Calculated properties

* Zr2Se (space group P6_3/mmc, hexagonal): DFT (r2SCAN) (remark: doubtful) ρab (phonon-limited, 300 K) 92.68 micro-ohm cm, c-axis resistivity due to electron-phonon scattering at 300 K 180.3 micro-ohm cm, electron-phonon interaction constant lambda 0.308, average distance an electron travels between collisions at 300 K 3.686 nm
* IrSi2 (space group Fm-3m): HISS density of states within about 0.2 eV of the Fermi energy 0.265 states/eV per atom, mean carrier speed at the Fermi energy 10.45 10⁵ m/s
* B3N2P (space group Imm2, orthorhombic), +3.6% (100) biaxial strain, out-of-plane dimension fixed: MACE-MPA-0 (machine-learned potential) min. optical phonon freq. at Γ (imag. as negative) 305.6 cm⁻¹
* LaAu2ZnGe (space group I-4m2, tetragonal): DFT (PBEsol) min. optical phonon freq. at Γ (imag. as negative) 37.15 cm⁻¹
* Sc2LaBiO6 (space group Cc, monoclinic): DFT (PBEsol) static εr 36
* LaMnFeSn2 (space group I-4m2): DFT (r2SCAN) (remark: not the ground state) E_f -0.3 eV atom⁻¹
* Pb3SnS4 (space group R-3m, rhombohedral), pressure: 6 GPa: PET-MAD-S 1.6 (machine-learned potential) volume 24 Å^3/atom
* WC-type molybdenum phosphide: GW (G0W0@PBE) density of states within about 0.2 eV of the Fermi energy 0.405 states/eV per atom, mean carrier speed at the Fermi energy 6.263 10⁵ m/s